- CaTlP in P63/mmc: r²SCAN with spin-orbit coupling inversion energy by r2SCAN (negative if inverted) -1.37 eV
- inverse perovskite Ba3PbO: r²SCAN with spin-orbit coupling inversion energy by r2SCAN (negative if inverted) -0.76 eV
- Bi2SiTe4 in R-3m: r²SCAN with spin-orbit coupling inversion energy by r2SCAN (negative if inverted) -0.04 eV
- MgCuAs in P4/nmm: r²SCAN with spin-orbit coupling inversion energy by r2SCAN (negative if inverted) 0.06 eV
- LaTeCl in P4/nmm: r²SCAN with spin-orbit coupling inversion energy by r2SCAN (negative if inverted) 0.69 eV
- HgPbP2 in I-42d: r²SCAN with spin-orbit coupling inversion energy by r2SCAN (negative if inverted) -1.11 eV
- PbBi2Se4 in R-3m: r²SCAN with spin-orbit coupling inversion energy by r2SCAN (negative if inverted) 0.11 eV
- WI4Cl2 in P-1: r²SCAN with spin-orbit coupling inversion energy by r2SCAN (negative if inverted) -0.02 eV